solid Zn(Me)2, molecular crystal, space group P21/c, 4 formula units per primitive cell by r2SCAN-D4//rev-vdW-DF2 (remark: the same calculation in rev-vdW-DF2 missed its lab check on differences between like compounds) -> energy of sublimation in the static-lattice approximation 49.8 kJ mol⁻¹, enthalpy of sublimation at 298 K 44.5 kJ mol⁻¹, dispersion component (D4) of the static energy of sublimation 20.5 kJ mol⁻¹
solid Rh(C6H10)(C5H5) (C6H10 has SMILES C=CCCC=C), molecular crystal, space group Pc, 2 formula units per primitive cell, hypothetical packing copied from the Co analogue, an ordered model of a disordered crystal by PBE0-D4//rev-vdW-DF2 (remark: the same calculation in rev-vdW-DF2 missed its lab check on differences between like compounds) -> energy of sublimation in the static-lattice approximation 83.6 kJ mol⁻¹, enthalpy of sublimation at 298 K, estimated as the static sublimation energy minus 2RT 78.6 kJ mol⁻¹, dispersion component (D4) of the static energy of sublimation 89.9 kJ mol⁻¹
sublimation In2(C8H18As)2(Et)4(s) → In2(C8H18As)2(Et)4(g) (C8H18As has SMILES CC(C)(C)[As-]C(C)(C)C), crystal of discrete molecules packed in P2/c, 2 f.u. in the primitive cell by PBE0-D4//rev-vdW-DF2 (remark: the same calculation in rev-vdW-DF2 missed its lab check on differences between like compounds) -> energy of sublimation in the static-lattice approximation 127.8 kJ mol⁻¹, enthalpy of sublimation at 298 K, estimated as the static sublimation energy minus 2RT 122.8 kJ mol⁻¹, dispersion component (D4) of the static energy of sublimation 153.7 kJ mol⁻¹
solid Hf(C5Me5)(C6H13N2)(Me)2 (C6H13N2 has SMILES CCN=C(C)[N-]CC), molecular crystal, space group P212121, 4 formula units per primitive cell by rev-vdW-DF2 (remark: this method missed its lab check on differences between like compounds; this functional's sublimation energies depend on the pseudopotentials) -> energy of sublimation in the static-lattice approximation 122.2 kJ mol⁻¹, enthalpy of sublimation at 298 K, estimated as the static sublimation energy minus 2RT 117.2 kJ mol⁻¹, E_coh (relative to isolated molecules at the in-crystal geometry) 128.0 kJ mol⁻¹, monomer relaxation energy E(optimized) − E(crystal geometry) -5.8 kJ mol⁻¹
sublimation 1/2 Ga2(mmp)2(Me)4(s) → GaC7H17O2(g), hypothetical molecular crystal isostructural with its indium counterpart, space group P21/c, 2 formula units per primitive cell by r2SCAN+rVV10//rev-vdW-DF2 (remark: the same calculation in rev-vdW-DF2 missed its lab check on differences between like compounds) -> energy of sublimation in the static-lattice approximation 136.7 kJ mol⁻¹, enthalpy of sublimation at 298 K 130.4 kJ mol⁻¹
sublimation Zn2(C6H10NS2)4(s) → Zn2(C6H10NS2)4(g) (C6H10NS2 has SMILES S=C([S-])N1CCCCC1), molecular crystal in the P-1 structure, primitive cell of 1 formula unit by PBE0-D4//rev-vdW-DF2 (remark: the same calculation in rev-vdW-DF2 missed its lab check on differences between like compounds) -> energy of sublimation in the static-lattice approximation 243.1 kJ mol⁻¹, enthalpy of sublimation at 298 K, estimated as the static sublimation energy minus 2RT 238.1 kJ mol⁻¹, dispersion component (D4) of the static energy of sublimation 248.3 kJ mol⁻¹
the sublimation Sm(C2H12B2N)3(s) → Sm(C2H12B2N)3(g) (C2H12B2N has SMILES [BH3-][N+]([BH3-])(C)C), chain structure, space group P21/c, 4 formula units per primitive cell by r2SCAN-D4//rev-vdW-DF2 (remark: the same calculation in rev-vdW-DF2 missed its lab check on differences between like compounds) -> energy of sublimation in the static-lattice approximation 115.1 kJ mol⁻¹, enthalpy of sublimation at 298 K, estimated as the static sublimation energy minus 2RT 110.1 kJ mol⁻¹, dispersion component (D4) of the static energy of sublimation 72.2 kJ mol⁻¹
solid Ru(acac)3, molecular crystal, space group P21/c, 4 formula units per primitive cell, an ordered model of a disordered crystal by r2SCAN+rVV10//rev-vdW-DF2 (remark: the same calculation in rev-vdW-DF2 missed its lab check on differences between like compounds) -> energy of sublimation in the static-lattice approximation 154.3 kJ mol⁻¹, enthalpy of sublimation at 298 K 148.9 kJ mol⁻¹
sublimation Cu4(C3H9O3P)4(O2CCF3)4(s) → Cu4(C3H9O3P)4(O2CCF3)4(g) (C3H9O3P has SMILES COP(OC)OC), molecular crystal, SG P-1, 2 f.u./primitive cell, disordered structure treated as ordered by r2SCAN+rVV10//rev-vdW-DF2 (remark: the same calculation in rev-vdW-DF2 missed its lab check on differences between like compounds) -> energy of sublimation in the static-lattice approximation 252.0 kJ mol⁻¹, enthalpy of sublimation at 298 K 245.2 kJ mol⁻¹
sublimation 1/2 Sn2(NEt2)2(Me)4Cl2(s) → SnC6ClH16N(g), crystal of discrete molecules packed in C2/c, 4 f.u. in the primitive cell by rev-vdW-DF2 (remark: this method missed its lab check on differences between like compounds; this functional's sublimation energies depend on the pseudopotentials) -> energy of sublimation in the static-lattice approximation 108.9 kJ mol⁻¹, enthalpy of sublimation at 298 K, estimated as the static sublimation energy minus 2RT 104.0 kJ mol⁻¹
solid Zn(C11H22N2PS2)2 (C11H22N2PS2 has SMILES CC(C)P([S-])(=NC(=S)N1CCCC1)C(C)C), molecular crystal, space group P21/c, 4 formula units per primitive cell, an ordered model of a disordered crystal by r2SCAN-D4//rev-vdW-DF2 (remark: the same calculation in rev-vdW-DF2 missed its lab check on differences between like compounds) -> energy of sublimation in the static-lattice approximation 186.4 kJ mol⁻¹, enthalpy of sublimation at 298 K, estimated as the static sublimation energy minus 2RT 181.4 kJ mol⁻¹, dispersion component (D4) of the static energy of sublimation 124.3 kJ mol⁻¹
solid Ru(C5Me5)(C5H7N2) (C5H7N2 has SMILES Cc1cc(C)[n-]n1), crystal type: molecular, space group: P212121, formula units per primitive cell: 4 by rev-vdW-DF2 (remark: this method missed its lab check on differences between like compounds; this functional's sublimation energies depend on the pseudopotentials) -> energy of sublimation in the static-lattice approximation 122.1 kJ mol⁻¹, enthalpy of sublimation at 298 K 115.5 kJ mol⁻¹, E_coh (relative to isolated molecules at the in-crystal geometry) 128.8 kJ mol⁻¹, monomer relaxation energy E(optimized) − E(crystal geometry) -6.8 kJ mol⁻¹
solid Zn(C5H14N2)Cl2 (C5H14N2 has SMILES CN(C)CCCN), molecular crystal, space group P21/c, 8 formula units per primitive cell by r2SCAN-D4//rev-vdW-DF2 (remark: the same calculation in rev-vdW-DF2 missed its lab check on differences between like compounds) -> energy of sublimation in the static-lattice approximation 143.2 kJ mol⁻¹, enthalpy of sublimation at 298 K, estimated as the static sublimation energy minus 2RT 138.3 kJ mol⁻¹, dispersion component (D4) of the static energy of sublimation 46.0 kJ mol⁻¹
solid-state W(C5H5)(CO)3H, crystal of discrete molecules packed in P21/c, 4 f.u. in the primitive cell by r2SCAN-D4//rev-vdW-DF2 (remark: the same calculation in rev-vdW-DF2 missed its lab check on differences between like compounds) -> energy of sublimation in the static-lattice approximation 86.3 kJ mol⁻¹, enthalpy of sublimation at 298 K 81.3 kJ mol⁻¹, dispersion component (D4) of the static energy of sublimation 45.7 kJ mol⁻¹
solid C10H24Cl2N6Si (SMILES CN(C)C(=N[Si](Cl)(Cl)N=C(N(C)C)N(C)C)N(C)C), hypothetical molecular crystal isostructural with its germanium counterpart, space group P21/c, 4 formula units per primitive cell by PBE0-D4//rev-vdW-DF2 (remark: the same calculation in rev-vdW-DF2 missed its lab check on differences between like compounds) -> energy of sublimation in the static-lattice approximation 123.0 kJ mol⁻¹, enthalpy of sublimation at 298 K, estimated as the static sublimation energy minus 2RT 118.0 kJ mol⁻¹, dispersion component (D4) of the static energy of sublimation 121.9 kJ mol⁻¹
solid Sn(C5H8NS2)(Me)2Cl (C5H8NS2 has SMILES S=C([S-])N1CCCC1), molecular crystal, space group P-1, 2 formula units per primitive cell by rev-vdW-DF2 (remark: this method missed its lab check on differences between like compounds; this functional's sublimation energies depend on the pseudopotentials) -> energy of sublimation in the static-lattice approximation 127.9 kJ mol⁻¹, enthalpy of sublimation at 298 K 122.8 kJ mol⁻¹, E_coh (relative to isolated molecules at the in-crystal geometry) 138.3 kJ mol⁻¹, monomer relaxation energy E(optimized) − E(crystal geometry) -10.4 kJ mol⁻¹
solid W(C6H9N2O)2O2 (C6H9N2O has SMILES CC(C)([O-])n1cccn1), molecular crystal, space group Cc, 2 formula units per primitive cell, hypothetical packing copied from the Mo analogue by r2SCAN-D4//rev-vdW-DF2 (remark: the same calculation in rev-vdW-DF2 missed its lab check on differences between like compounds) -> energy of sublimation in the static-lattice approximation 158.3 kJ mol⁻¹, enthalpy of sublimation at 298 K, estimated as the static sublimation energy minus 2RT 153.4 kJ mol⁻¹, dispersion component (D4) of the static energy of sublimation 72.5 kJ mol⁻¹
solid Cu(C11H19O2)(C8H18Si2) (C11H19O2 has SMILES CC(C)CC(=O)C=C([O-])C(C)(C)C, C8H18Si2 has SMILES C[Si](C)(C)C#C[Si](C)(C)C), crystal of discrete molecules packed in P21/c, 4 f.u. in the primitive cell by PBE0-D4//rev-vdW-DF2 (remark: the same calculation in rev-vdW-DF2 missed its lab check on differences between like compounds) -> energy of sublimation in the static-lattice approximation 126.9 kJ mol⁻¹, enthalpy of sublimation at 298 K 123.0 kJ mol⁻¹, dispersion component (D4) of the static energy of sublimation 153.9 kJ mol⁻¹
solid Ti(C5H5)(NMe2)2Cl, molecular crystal, space group P21/c, 4 formula units per primitive cell by rev-vdW-DF2 (remark: this method missed its lab check on differences between like compounds; this functional's sublimation energies depend on the pseudopotentials) -> energy of sublimation in the static-lattice approximation 99.5 kJ mol⁻¹, enthalpy of sublimation at 298 K 94.6 kJ mol⁻¹, E_coh (relative to isolated molecules at the in-crystal geometry) 106.2 kJ mol⁻¹, monomer relaxation energy E(optimized) − E(crystal geometry) -6.7 kJ mol⁻¹
the sublimation 1/4 Ta4F20(s) → TaF5(g), molecular crystal, space group C2/m, 1 formula unit per primitive cell by r2SCAN+rVV10//rev-vdW-DF2 (remark: the same calculation in rev-vdW-DF2 missed its lab check on differences between like compounds) -> energy of sublimation in the static-lattice approximation 122.5 kJ mol⁻¹, enthalpy of sublimation at 298 K 117.8 kJ mol⁻¹
solid Ti(C9H13)(C5H5)Cl2 (C9H13 has SMILES CCCCc1ccc[cH-]1), molecular crystal, space group Pna21, 4 formula units per primitive cell, hypothetical packing copied from the Zr analogue by rev-vdW-DF2 (remark: this method missed its lab check on differences between like compounds; this functional's sublimation energies depend on the pseudopotentials) -> energy of sublimation in the static-lattice approximation 135.0 kJ mol⁻¹, enthalpy of sublimation at 298 K, estimated as the static sublimation energy minus 2RT 130.1 kJ mol⁻¹, E_coh (relative to isolated molecules at the in-crystal geometry) 140.3 kJ mol⁻¹, monomer relaxation energy E(optimized) − E(crystal geometry) -5.3 kJ mol⁻¹
sublimation 1/2 Zn2(C6H14NO)2(Et)2(s) → ZnC8H19NO(g) (C6H14NO has SMILES CC([O-])CCN(C)C), crystal of discrete molecules packed in P-1, 2 f.u. in the primitive cell by PBE0-D4//rev-vdW-DF2 (remark: the same calculation in rev-vdW-DF2 missed its lab check on differences between like compounds; the volume may be wrong, to judge by measurements) -> energy of sublimation in the static-lattice approximation 144.2 kJ mol⁻¹, enthalpy of sublimation at 298 K 140.0 kJ mol⁻¹
solid Mo(C11H19N2)3(NMe2) (C11H19N2 has SMILES CC(C)(C)c1cc(C(C)(C)C)[n-]n1), molecular crystal, space group P-1, 2 formula units per primitive cell, an ordered model of a disordered crystal by r2SCAN+rVV10//rev-vdW-DF2 (remark: the same calculation in rev-vdW-DF2 missed its lab check on differences between like compounds) -> energy of sublimation in the static-lattice approximation 172.9 kJ mol⁻¹, enthalpy of sublimation at 298 K, estimated as the static sublimation energy minus 2RT 168.0 kJ mol⁻¹
solid Zn(C12H27N2Si)(Et) (C12H27N2Si has SMILES CC(C)(C)[N-][Si](C)(C)CN1CCCCC1), molecular crystal, space group P-1, 2 formula units per primitive cell by rev-vdW-DF2 (remark: this method missed its lab check on differences between like compounds; this functional's sublimation energies depend on the pseudopotentials) -> energy of sublimation in the static-lattice approximation 119.3 kJ mol⁻¹, enthalpy of sublimation at 298 K, estimated as the static sublimation energy minus 2RT 114.3 kJ mol⁻¹, E_coh (relative to isolated molecules at the in-crystal geometry) 122.7 kJ mol⁻¹, monomer relaxation energy E(optimized) − E(crystal geometry) -3.4 kJ mol⁻¹
the sublimation 1/2 Nb2Br10(s) → NbBr5(g), molecular crystal, space group P-1, 1 formula unit per primitive cell by r2SCAN+rVV10//rev-vdW-DF2 (remark: the same calculation in rev-vdW-DF2 missed its lab check on differences between like compounds) -> energy of sublimation in the static-lattice approximation 101.3 kJ mol⁻¹, enthalpy of sublimation at 298 K 96.5 kJ mol⁻¹
solid B3N3H6 (SMILES B1NBNBN1), molecular crystal, space group P43212, 4 formula units per primitive cell by r2SCAN+rVV10//rev-vdW-DF2 (remark: the same calculation in rev-vdW-DF2 missed its lab check on differences between like compounds) -> energy of sublimation in the static-lattice approximation 57.6 kJ mol⁻¹, enthalpy of sublimation at 298 K 53.0 kJ mol⁻¹
solid Al(iPr-guan)2H, molecular crystal, space group P21/c, 4 formula units per primitive cell by r2SCAN+rVV10//rev-vdW-DF2 (remark: the same calculation in rev-vdW-DF2 missed its lab check on differences between like compounds) -> energy of sublimation in the static-lattice approximation 141.7 kJ mol⁻¹, enthalpy of sublimation at 298 K, estimated as the static sublimation energy minus 2RT 136.8 kJ mol⁻¹
solid In(C12H22N3)(Me)2 (C12H22N3 has SMILES CN(C)Cc1ccc(CNC(C)(C)C)[n-]1), hypothetical molecular crystal isostructural with its aluminum counterpart, space group P21/c, 4 formula units per primitive cell by r2SCAN-D4//rev-vdW-DF2 (remark: the same calculation in rev-vdW-DF2 missed its lab check on differences between like compounds; the real compound may be bridged, and far less volatile) -> energy of sublimation in the static-lattice approximation 115.3 kJ mol⁻¹, enthalpy of sublimation at 298 K, estimated as the static sublimation energy minus 2RT 110.3 kJ mol⁻¹, dispersion component (D4) of the static energy of sublimation 70.4 kJ mol⁻¹
solid CCl3F3Si (SMILES FC(F)(F)[Si](Cl)(Cl)Cl), crystal of discrete molecules packed in C2/m, 2 f.u. in the primitive cell by PBE0-D4//rev-vdW-DF2 (remark: the same calculation in rev-vdW-DF2 missed its lab check on differences between like compounds) -> energy of sublimation in the static-lattice approximation 49.3 kJ mol⁻¹, enthalpy of sublimation at 298 K 44.4 kJ mol⁻¹, dispersion component (D4) of the static energy of sublimation 55.3 kJ mol⁻¹
solid Co(C8H12)(C7H7O) (C8H12 has SMILES CC1=C(C)C(C)=C1C, C7H7O has SMILES CC([O-])=C1C=CC=C1), crystal of discrete molecules packed in P-1, 2 f.u. in the primitive cell by rev-vdW-DF2 (remark: this method missed its lab check on differences between like compounds; this functional's sublimation energies depend on the pseudopotentials) -> energy of sublimation in the static-lattice approximation 110.6 kJ mol⁻¹, enthalpy of sublimation at 298 K, estimated as the static sublimation energy minus 2RT 105.6 kJ mol⁻¹, E_coh (relative to isolated molecules at the in-crystal geometry) 115.2 kJ mol⁻¹, monomer relaxation energy E(optimized) − E(crystal geometry) -4.6 kJ mol⁻¹
solid Al(C10H18N3)H2 (C10H18N3 has SMILES CN(C)Cc1ccc(CN(C)C)[n-]1), crystal of discrete molecules packed in P21/c, 4 f.u. in the primitive cell by rev-vdW-DF2 (remark: this method missed its lab check on differences between like compounds; this functional's sublimation energies depend on the pseudopotentials) -> energy of sublimation in the static-lattice approximation 101.8 kJ mol⁻¹, enthalpy of sublimation at 298 K, estimated as the static sublimation energy minus 2RT 96.9 kJ mol⁻¹, E_coh (relative to isolated molecules at the in-crystal geometry) 104.8 kJ mol⁻¹, monomer relaxation energy E(optimized) − E(crystal geometry) -2.9 kJ mol⁻¹
sublimation Ga2(OtBu)2(Me)2Cl2(s) → Ga2(OtBu)2(Me)2Cl2(g), crystal of discrete molecules packed in P21/c, 2 f.u. in the primitive cell by PBE0-D4//rev-vdW-DF2 (remark: the same calculation in rev-vdW-DF2 missed its lab check on differences between like compounds) -> energy of sublimation in the static-lattice approximation 100.2 kJ mol⁻¹, enthalpy of sublimation at 298 K, estimated as the static sublimation energy minus 2RT 95.3 kJ mol⁻¹, dispersion component (D4) of the static energy of sublimation 96.2 kJ mol⁻¹